First-principles data

Q: What does r2SCAN with semicore states give for an O atom (bonded to 3 In at 2.06 to 2.10 Å) in amorphous In2O3 (defect-free, quenched sample 3) (remark: such values missed their lab check; a learned potential made the glass)?
A: The electric quadrupole coupling constant C_Q of the O-17 nucleus is 4.03 MHz.

Task: estimate the r2SCAN meta-GGA result for F on O's site in amorphous In-Ga-Zn oxide (In:Ga:Zn = 1:3:6) (at an O site originally bonded to Ga at 1.83 Å, Zn at 1.94 Å, Zn at 1.94 Å, Zn at 2.40 Å, Fermi level at the conduction band minimum, against ½F2 and ½O2) (remark: a learned potential made the glass; not checked against measurements; one site in one model; in a larger cell the conduction band may take its electrons).
Answer: E_form, charge state -1 0.98 eV

Task: estimate the RPBE result for B on Si's site in NiSi2 [Fm-3m] (remark: not checked against measurements; the real crystal may never be dilute in its defects).
Answer: ΔE_f relative to the most stable B site (Ni-rich limit set by E_f = 0 for a native defect) 0.00 eV, ΔE_f relative to the most stable B site (Si-rich limit set by E_f = 0 for a native defect) 1.23 eV and formation energy above that of the most favorable B site, for chemical potentials at the middle of their allowed range 0.24 eV

Q: What does HSE06 on r2SCAN geometries give for a Zn atom (neighbours O at 1.95, 1.98 and 2.01 Å; H at 1.78 and 1.86 Å; nearest metal Zn at 2.94 Å; 1.78 Å from the defect) at an O vacancy holding two H (charge +1; as two H on metals; the missing O was bonded to 1 In and 3 Zn; nearest metals Zn at 1.9 Å, Zn at 2.1 Å, Zn at 2.2 Å, In at 2.4 Å and Zn at 3.0 Å) in non-crystalline In-Zn oxide of metal composition In:Zn = 1:3 (remark: a learned potential made the glass; the structure isn't a minimum in HSE06; the isotropic part lacks core polarization; this form is never the stable one in HSE06)?
A: The a_iso(⁶⁷Zn) is -41.8 MHz, the smallest-magnitude principal value of the ⁶⁷Zn hyperfine tensor is -29.7 MHz, the intermediate-magnitude principal value of the ⁶⁷Zn hyperfine tensor is -42.1 MHz and the ⁶⁷Zn hyperfine principal value (largest in magnitude) is -53.6 MHz.